{"compound": "Si(CH3)3(OC(CH3)(CHC(CH3)(O)))* on Cu(111)", "method": "rev-vdW-DF2", "shortest O–Cu bond length between adsorbate and surface [angstrom]": 2.09, "longest intra-adsorbate C-C bond length [angstrom]": 1.50, "longest C-O bond length in the adsorbate [angstrom]": 1.33, "oxygen–silicon bond length in the adsorbate [angstrom]": 1.71, "longest Si-C bond length in the adsorbate [angstrom]": 1.87}
{"compound": "amorphous InGaZnO4 (a-InGaZnO4)", "system": "O atom (bonded to 3 In; 2.97 Å from the defect) at an O vacancy holding two H (charge +2; as one H on metal and a hydroxyl; the missing O was bonded to 2 Ga and 1 Zn; nearest metals Ga at 2.0 Å, Zn at 2.1 Å, Ga at 2.5 Å, Ga at 3.1 Å and In at 3.4 Å)", "method": "HSE06 on r2SCAN geometries", "remark": "such values missed their lab check; a learned potential made the glass", "¹⁷O C_Q [MHz]": 5.68}
{"compound": "H-precovered Si(001)-(2×1), reaction site excepted, with one Sn atom as the nearest non-bonded top-layer neighbour of like type", "system": "reaction Si2H6(g) → SiH3* + SiH3* (dissociative adsorption) at the two atoms of one dimer (bare Si and bare Si), 2.36 nm² cell", "method": "HSE06-D3(BJ)//r2SCAN+rVV10", "remark": "not checked against measurements", "adsorption energy before reaction (negative if bound) [eV]": -0.66, "reaction energy with the separated reactants as the zero of energy, to the product [eV]": -2.89}
{"compound": "splitting of chemisorbed OSiO into adsorbed SiO and an oxygen adatom on Si-terminated CoSi2(111)", "method": "harmonic transition-state theory on RPBE//rev-vdW-DF2", "log10 of the forward rate coefficient in s⁻¹ at 200 °C": -1.3, "log10 of the forward rate coefficient in s⁻¹ at 300 °C": 1.3, "log10 of the forward rate coefficient in s⁻¹ at 400 °C": 3.1, "log10 of the reverse rate coefficient in s⁻¹ per surface site at 300 °C, for unit coverages of the reacting species": 11.1}
{"compound": "a regular Si-Si bond near the interface of Si4O5N2 on Si(001)", "system": "1.0 Å into the Si from interface 1, total charge 0, reaction: Si-Si + H2 → Si-H + H-Si", "method": "DFT-HSE06", "remark": "one path at one site in one model; not checked against measurements", "activation energy of the forward reaction [eV]": 2.21, "activation energy of the reverse reaction [eV]": 1.73, "energy change of the reaction (products minus reactants) [eV]": 0.48}
{"compound": "HfO2 (polar orthorhombic, No. 29) doped with Sc and Nb on 3.12% and 3.12% of the cation sites respectively", "system": "stress-free, one quasi-random Hf30ScNbO64 cell, uniform polarization reversal through the tetragonal structure", "method": "DFT-r2SCAN", "remark": "the same calculation in r2SCAN+rVV10 missed its lab check; real films switch at far lower fields", "intrinsic coercive field from max. dE/dP along the path, forward switching [MV/cm]": 17.8, "intrinsic coercive field from the maximum slope of the switching path, backward [MV/cm]": 16.7}
{"compound": "L12 TaIr3", "space_group": "Pm-3m", "method": "r2SCAN + spin-orbit coupling", "remark": "not checked against measurements", "λ": 0.209, "transport lambda from the Eliashberg transport spectral function, 2∫α²_trF(ω)/ω dω": 0.209, "ω_log [meV]": 18.7}
{"compound": "pyridine/Ru(0001), clean surface", "system": "coverage 0.99 per nm², intact", "method": "RPA@PBEsol//r2SCAN+rVV10", "remark": "this method missed its lab check", "ΔE_ads (negative means binding) [eV]": -2.20}
{"compound": "amorphous 10:1:1 indium-gallium-zinc oxide", "system": "In atom (neighbours O at 2.12, 2.13, 2.15, 2.18, 2.29 and 2.31 Å; nearest metal In at 3.11 Å; 2.67 Å from the defect) at interstitial H (charge +1; as a hydroxyl; nearest metals In at 2.6 Å, In at 2.7 Å, In at 2.8 Å, Ga at 3.0 Å and In at 3.2 Å)", "method": "HSE06 on r2SCAN geometries", "remark": "such values missed their lab check, which had only other elements; a learned potential made the glass", "C_Q(¹¹⁵In) [MHz]": -79, "asymmetry parameter η of the electric field gradient tensor": 0.73}
{"compound": "bare Si(100), with buckled dimers (p(2×2))", "system": "gain peak (mostly the antisymmetric deformation of CH3 bonded to Si) in the infrared difference spectrum (after less before, reacting groups only, field normal to the surface, 20 cm-1 line width) of the step SiMe3Cl → SiMe3* + Cl*, 1.2 nm² cell", "method": "r2SCAN+rVV10", "remark": "not checked against measurements; this method's intensities are noisy on Si and Ge, and weak ones by twofold or more; the product may have lower forms", "increase in infrared intensity per cell (equivalent single line of the same height) [km/mol]": 2.2}
{"compound": "free pair of neutral silver and lutetium atoms", "system": "lowest electronic state found, spin-unrestricted", "method": "scalar-relativistic r2SCAN", "number of spin-up minus spin-down electrons with the atoms 1.6 Å apart": 2, "number of spin-up minus spin-down electrons with the atoms 1.8 Å apart": 0.00, "number of spin-up minus spin-down electrons with the atoms 2 Å apart": 0.00, "number of spin-up minus spin-down electrons with the atoms 2.2 Å apart": 0.00, "number of spin-up minus spin-down electrons with the atoms 2.4 Å apart": 0.00}
{"compound": "reaction FeCl2(CO)2(g) + e⁻ → FeCl2(CO)(g) + CO⁺(g) + 2e⁻", "method": "ωB97M-V//ωB97X-D3(BJ)", "remark": "not checked against measurements", "thermodynamic threshold (T = 0 K) [eV]": 14.71}